Task: estimate the HSE result for a neutral lanthanum vacancy in La₂NiO₆Zn (#12) (simulation box of 40 atoms).
Answer: computed gap between filled and empty levels 0.000 eV and largest spin moment on one atom 0.699 μB

Q: What does LDA give for the C₂Ga₂Mo₃Ti(112̄0) surface (#156) (d_slab = 6.1 Å)?
A: The density of states within about 0.2 eV of the Fermi level is 0.819 states/eV per atom.

Q: What does HSE give for the GdKTe₄(100) surface (#125) (d_slab = 6.7 Å)?
A: The electron affinity is 3.84 eV.

Task: estimate the optB86b-vdW result for Si3GeC6 (Cm) (remark: doubtful: it includes the strain energy of another functional's geometry).
Answer: formation energy 0.28 eV/atom

Task: estimate the vdW-DF2 result for a vanadium-on-chromium substitution in CrO₄Sr (#88) (1 of 4 replaced).
Answer: net spin moment of the cell 1.002 μB and largest spin moment on one atom 0.177 μB

Task: estimate the HSE result for Hf substituting for Y in YIrSi (Pnma) (12.5% Hf).
Answer: density of states within about 0.4 eV of the Fermi level 0.239 states/eV per atom

Task: estimate the GGA-PBEsol result for a tantalum-on-platinum substitution in fluorite-type PtSn₂ (1 of 8 replaced) (remark: doubtful).
Answer: substitution energy 2.77 eV

Q: What does r²SCAN give for Au₇Pd₅ (#12)?
A: The volume is 16.4 Å³/atom.

Task: estimate the GGA-PBEsol result for the (10-10) surface of TaNiSi (P-62m) (21.2 Å film).
Answer: density of states within about 0.2 eV of the Fermi level 0.776 states/eV per atom

Task: estimate the GGA-PBEsol result for a copper-on-tantalum substitution in M-GdO₄Ta (1 of 4 replaced).
Answer: lattice constant a 6.900 Å, lattice constant b 10.97 Å, lattice constant c 5.004 Å, mean distance from the doped site to its 4 nearest neighbours 1.907 Å and change in volume per atom -1.390 %

Task: estimate the r²SCAN result for Fe substituting for V in MgV2O4 (I41/amd) (1 in 8) (remark: doubtful: the cells may differ in a second way, such as a distortion that only some of them made, so their differences needn't come from the stated change).
Answer: density of states within about 0.4 eV of the Fermi level 0.316 states/eV per atom

Task: estimate the PET-MAD-S 1.6 (machine-learned potential) result for a neutral nitrogen vacancy in AsIn₃NSb (#8) (supercell size: 36 atoms, reference: pure elements).
Answer: formation energy 0.33 eV

Q: What does LDA give for ordered Cu₂MgSi₀.₅Ge₀.₅S₄ (#38) (remark: doubtful: it includes the strain energy of another functional's geometry)?
A: The formation energy is -0.73 eV/atom.

Q: What does OFR2 give for a lead-on-gallium substitution in GaMoNbTi (#99) (1 of 8 replaced) (remark: doubtful: it includes the strain energy of another functional's geometry)?
A: The substitution energy is 1.55 eV.

Q: What does r2SCAN+SOC give for Sc3SbSe2 (C2/c)?
A: The density of states within about 0.4 eV of the Fermi level is 0.555 states/eV per atom.

Task: estimate the HSE result for the PdSiTi(001) surface (#62) (d_slab = 11.0 Å).
Answer: computed band gap 0.00 eV

Q: What does GGA-PBEsol give for AsB₃Ga₂InSb₅ (#25)?
A: The volume is 22.8 Å³/atom.

Task: estimate the r²SCAN result for an aluminum-on-ruthenium substitution in CsCl-type RuTi (1 of 16 replaced).
Answer: lattice constant a 3.072 Å, mean distance from the doped site to its 8 nearest neighbours 2.705 Å and change in volume per atom 0.525 %

Q: What does GGA-PBEsol give for ordered Mg₀.₅Zn₀.₅Ge₂O₅ (#5)?
A: The volume is 11.4 Å³/atom.

Q: What does MACE-MPA-0 (machine-learned potential) give for Cu substituting for Ni (next to 3 B and 10 Ni) in Ni3B (P1) (1 in 24)?
A: The substitution energy is 0.29 eV.

Task: estimate the GGA-PBEsol result for a (100) film of CaIrP (about 8 Å thick (on the ordered crystal's own axes)).
Answer: density of states within about 0.2 eV of the Fermi level 0.443 states/eV per atom

Q: What does LDA give for the MgPbSe₃Sn(112̄0) surface (#156) (d_slab = 6.2 Å)?
A: The electron affinity is 4.41 eV.

Q: What does HSE give for a slab model of the (101̄0) surface of Ir₂MgSn₂ (~12 Å thick, indexed on the ordered crystal's axes, outermost Ir replaced by Co)?
A: The computed band gap is 0.00 eV.

Task: estimate the LDA result for a neutral hydrogen vacancy (2-fold site) in BaCa₂H₁₄Ti₂ (#139) (supercell size: 38 atoms, reference: pure elements) (remark: doubtful: it includes the strain energy of another functional's geometry).
Answer: formation energy 1.22 eV